Computed values

Mg$_{3}$Sc$_{2}$Si$_{3}$O$_{12}$ [Ia-3d, cubic]; DFT-r2SCAN; volume 10 Å³/atom
Cr$_{2}$Ru$_{2}$O$_{11}$ [R-3c, rhombohedral]; r²SCAN+U+rVV10; volume 13 Å³/atom
Na$_{2}$BaMgI$_{6}$ [R3, rhombohedral]; DFT-r2SCAN; volume 41 Å³/atom
NiTiSiO5 [P21/c]; r²SCAN+U; volume 12 Å³/atom
V$_{2}$CoRu$_{3}$GeAs [Pmm2, orthorhombic]; DFT-PBEsol; volume 13 Å³/atom
Cu$_{5}$Ti$_{5}$Ta$_{4}$NbO$_{25}$ [Pnma, orthorhombic]; DFT-r2SCAN; volume 15 Å³/atom
Ge$_{2}$Se$_{3}$ [C2/m, monoclinic], nonmagnetic calculation; r²SCAN+rVV10; volume 28 Å³/atom
KMo4O6 [P4/mbm], no spin; DFT-r2SCAN; volume 12 Å³/atom
KLaRe$_{2}$O$_{6}$ [Cmmm, orthorhombic]; DFT-HSE06; volume 12 Å³/atom
K4ZnTe3 [P21/m], no spin; DFT-r2SCAN; volume 41 Å³/atom
CuIn$_{2}$GeO$_{6}$ [P2$_{1}$/c, monoclinic]; DFT-r2SCAN; volume 11 Å³/atom
Be4Al5V3O16 [Pm]; r²SCAN+U; volume 9 Å³/atom
Ca$_{2}$PdZrO$_{6}$ [P2$_{1}$/m, monoclinic]; DFT-r2SCAN; volume 12 Å³/atom
AgHf$_{2}$Se$_{4}$ [P2/m, monoclinic]; r²SCAN+rVV10; volume 24 Å³/atom
SrZnSn$_{5}$ [R3m, rhombohedral]; DFT-r2SCAN; volume 32 Å³/atom
NiTeO$_{4}$ [Pnc2, orthorhombic]; PBE0; volume 11 Å³/atom